tetragonal NiMnTa$_4$ (I422, No. 97) by DFT (r2SCAN) -> absorption of a small sphere in water (400 to 700 nm) 12 μm²/μm³, absorption of a small sphere in water (700 to 1350 nm) 3.8 μm²/μm³
tetragonal ZnMg$_3$Ca$_4$ (P4/mmm, No. 123) by DFT (r2SCAN) -> absorption of a small sphere in water (400 to 700 nm) 34 μm²/μm³, absorption of a small sphere in water (700 to 1350 nm) 7.5 μm²/μm³
monoclinic Ga$_4$Ag$_2$Y$_3$ (C2/m, No. 12) by DFT (r2SCAN) -> absorption of a small sphere in water (400 to 700 nm) 17 μm²/μm³, absorption of a small sphere in water (700 to 1350 nm) 4.5 μm²/μm³
CrCoRh2 (Pmmm) by DFT (r2SCAN) -> absorption of a small sphere in water (400 to 700 nm) 11 μm²/μm³, absorption of a small sphere in water (700 to 1350 nm) 2.8 μm²/μm³
rhombohedral Al6PtTb2Si4 (R-3m, No. 166) by DFT (r2SCAN) -> absorption of a small sphere in water (400 to 700 nm) 13 μm²/μm³, absorption of a small sphere in water (700 to 1350 nm) 5.5 μm²/μm³
tetragonal WSc (P4/nmm, No. 129) by DFT (r2SCAN) -> absorption of a small sphere in water (400 to 700 nm) 14 μm²/μm³, absorption of a small sphere in water (700 to 1350 nm) 4.6 μm²/μm³
Y3AuIn3Ge2 (P-62m) by DFT (r2SCAN) -> absorption of a small sphere in water (400 to 700 nm) 11 μm²/μm³, absorption of a small sphere in water (700 to 1350 nm) 5.0 μm²/μm³
orthorhombic Ni$_5$Si$_3$ (Cmmm, No. 65) by DFT (r2SCAN) -> absorption of a small sphere in water (400 to 700 nm) 18 μm²/μm³, absorption of a small sphere in water (700 to 1350 nm) 7.8 μm²/μm³
cubic PtLaSi (P2$_1$3, No. 198) by DFT (r2SCAN) -> absorption of a small sphere in water (400 to 700 nm) 16 μm²/μm³, absorption of a small sphere in water (700 to 1350 nm) 4.4 μm²/μm³
Sr2Pd5As4 (Fmmm) by DFT (r2SCAN) -> absorption of a small sphere in water (400 to 700 nm) 22 μm²/μm³, absorption of a small sphere in water (700 to 1350 nm) 7.5 μm²/μm³
tetragonal Ir$_2$RuV (P4/mmm, No. 123) by DFT (r2SCAN) -> absorption of a small sphere in water (400 to 700 nm) 6.1 μm²/μm³, absorption of a small sphere in water (700 to 1350 nm) 2.4 μm²/μm³
Zr2Ir4Zn3 (C2/m) by DFT (r2SCAN) -> absorption of a small sphere in water (400 to 700 nm) 12 μm²/μm³, absorption of a small sphere in water (700 to 1350 nm) 4.3 μm²/μm³
orthorhombic AcAsO (Cmcm, No. 63) by DFT (r2SCAN) -> absorption of a small sphere in water (400 to 700 nm) 10 μm²/μm³, absorption of a small sphere in water (700 to 1350 nm) 4.9 μm²/μm³
monoclinic GaZn$_2$Ni$_2$ (C2/m, No. 12) by DFT (r2SCAN) -> absorption of a small sphere in water (400 to 700 nm) 17 μm²/μm³, absorption of a small sphere in water (700 to 1350 nm) 5.9 μm²/μm³
La2Rh2Cu (C2/c) by DFT (r2SCAN) -> absorption of a small sphere in water (400 to 700 nm) 13 μm²/μm³, absorption of a small sphere in water (700 to 1350 nm) 4.7 μm²/μm³
rhombohedral Zn$_2$PdBa (R3m, No. 160) by DFT (r2SCAN) -> absorption of a small sphere in water (400 to 700 nm) 34 μm²/μm³, absorption of a small sphere in water (700 to 1350 nm) 6.3 μm²/μm³
orthorhombic MnMo$_3$B$_4$ (Pmm2, No. 25) by DFT (r2SCAN) -> absorption of a small sphere in water (400 to 700 nm) 14 μm²/μm³, absorption of a small sphere in water (700 to 1350 nm) 4.2 μm²/μm³
tetragonal Ga$_5$Co$_2$Zr (I4/mmm, No. 139) by DFT (r2SCAN) -> absorption of a small sphere in water (400 to 700 nm) 11 μm²/μm³, absorption of a small sphere in water (700 to 1350 nm) 5.2 μm²/μm³
tetragonal SnMg$_4$Sb (P4/mmm, No. 123) by DFT (r2SCAN) -> absorption of a small sphere in water (400 to 700 nm) 6.6 μm²/μm³, absorption of a small sphere in water (700 to 1350 nm) 16 μm²/μm³
Ag5Al2 (C2/c) by DFT (r2SCAN) -> absorption of a small sphere in water (400 to 700 nm) 19 μm²/μm³, absorption of a small sphere in water (700 to 1350 nm) 2.4 μm²/μm³
orthorhombic CoZr$_2$Sc (Pnma, No. 62) by DFT (r2SCAN) -> absorption of a small sphere in water (400 to 700 nm) 14 μm²/μm³, absorption of a small sphere in water (700 to 1350 nm) 4.3 μm²/μm³
orthorhombic TiHfB$_4$ (Immm, No. 71) by DFT (r2SCAN) -> absorption of a small sphere in water (400 to 700 nm) 15 μm²/μm³, absorption of a small sphere in water (700 to 1350 nm) 4.5 μm²/μm³
orthorhombic Ga$_4$Cu$_5$Ca$_2$ (Fmmm, No. 69) by DFT (r2SCAN) -> absorption of a small sphere in water (400 to 700 nm) 22 μm²/μm³, absorption of a small sphere in water (700 to 1350 nm) 4.7 μm²/μm³
tetragonal uranium oxysulfide (UOS) (P4/nmm, No. 129) by DFT (r2SCAN) -> absorption of a small sphere in water (400 to 700 nm) 7.0 μm²/μm³, absorption of a small sphere in water (700 to 1350 nm) 2.9 μm²/μm³